At the r2SCAN on HSE06 geometries level, Va_Si–B_Si in diamond cubic Si in Fd-3m (charge 0, spin 1/2, about Cs symmetry, nucleus: Si with 4 Si at 2.36 Å, 5.9 Å from the atom with the most spin, mean of 2 alike) (remark: the isotropic part lacks core polarization) shows a ²⁹Si isotropic hyperfine coupling constant of -13.5 MHz and a silicon-29 dipolar hyperfine coupling constant (A∥ − A_iso)/2 of -2.09 MHz.